DFT results

crystal  system  functional  remark  E$_{HOMO}$ − E$_{vac}$ of the slab before the reaction step [eV]  lowest unoccupied energy level of the starting slab with respect to vacuum [eV]  change in outward dipole moment per cell from the initial surface to the transition state [e Å]
(101)-oriented alpha-cristobalite SiO$_{2}$ with a silanol number of 4.9 OH/nm2 (all single silanols)  reaction La-O-H* + AlMe3 → La-O-AlMe2* + CH4 (next cycle's ligand exchange; following O-H* + LaCp3 → O-La(C5H5)2* + CpH and then O-La(C5H5)2* + H2O → O-La(C5H5)(OH)* + CpH and then O-La(C5H5)(OH)* + H2O → O-La(OH)2* + CpH; the grafted La is bonded to two O and two OH of the surface), in-plane supercell area of 1.63 nm²  r2SCAN+rVV10  the starting surface has a lower form  -7.07  -1.37  0.01